| crystal | case | functional | remark | N 1s CLS referenced to N bonded to 2 C and Hf in free CpHf(NMe2)3, average of 3 like atoms [eV] |
|---|---|---|---|---|
| OH-terminated α-cristobalite SiO2(101) bearing 4.9 single Si–OH groups per square nanometer | N atom (in C8H14HfNO; bonded to 2 C and Hf) of the adsorbed product of the step O-Hf(C5H5)(NMe2)2* + MeOH → O-Hf(C5H5)(NMe2)(OMe)* + HNMe2 (earlier: HfCp(NMe2)3 binds at O-H and loses NMe2 as HNMe2), adsorption density 0.61 nm⁻² | PBEsol ΔSCF on r2SCAN+rVV10 geometries | not checked against measurements; the product may have lower forms | 0.28 |